At the MACE-MPA-0 (machine-learned potential) level, BaLaFeHfO6 (space group I-4) (remark: not the ground state) shows a lowest optical phonon at the zone centre (negative if imaginary) of -98.55 cm⁻¹.
According to PET-OMat-S (machine-learned potential), Ba3CaS4 (space group P4/mmm) has a lowest optical phonon at the zone centre (negative if imaginary) of -32.61 cm⁻¹.
At the PET-MAD-S 1.6 (machine-learned potential) level, HgBe$_{4}$SSe$_{4}$ (space group R3m, rhombohedral) shows a lowest optical phonon at the zone centre (negative if imaginary) of 28.41 cm⁻¹.
At the MACE-MPA-0 (machine-learned potential) level, Hf$_{3}$FeRh$_{2}$ (space group P4/mmm, tetragonal) shows a lowest optical phonon at the zone centre (negative if imaginary) of 52.28 cm⁻¹.
According to PET-MAD-S 1.6 (machine-learned potential), Mg$_{3}$Hg$_{4}$Se$_{7}$ (space group R3m, rhombohedral) has a lowest optical phonon at the zone centre (negative if imaginary) of 15.65 cm⁻¹.
At the HSE06 hybrid DFT level, TiV4Cr (space group F-43m) shows a lowest optical phonon at the zone centre (negative if imaginary) of -70.68 cm⁻¹.
According to MACE-MPA-0 (machine-learned potential), CsGeO6Br (space group P312) has a lowest optical phonon at the zone centre (negative if imaginary) of 40.09 cm⁻¹.
According to DFT-LDA, CoPdSi2 (space group P4mm) has a lowest optical phonon at the zone centre (negative if imaginary) of 161.1 cm⁻¹.
At the r²SCAN+rVV10 level, Ca$_{2}$Co$_{3}$Cd (space group R-3m, rhombohedral) shows a lowest optical phonon at the zone centre (negative if imaginary) of 113.5 cm⁻¹.
According to r²SCAN+D3(BJ), C$_{8}$H$_{8}$Br$_{4}$ (space group P2$_{1}$/c, monoclinic) (pressurized to 0.5 GPa) has a lowest optical phonon at the zone centre (negative if imaginary) of 32.99 cm⁻¹.
At the PET-MAD-S 1.6 (machine-learned potential) level, PbInAlF$_{6}$ (space group P312, trigonal) shows a lowest optical phonon at the zone centre (negative if imaginary) of -76.41 cm⁻¹.
At the MACE-MPA-0 (machine-learned potential) level, NaSeO$_{4}$ (space group P-1, triclinic) shows a lowest optical phonon at the zone centre (negative if imaginary) of 77.06 cm⁻¹.